Calculations on tetragonal KRh2P2 [I4/mmm] with PBE yield a formation energy of -0.76 eV atom⁻¹.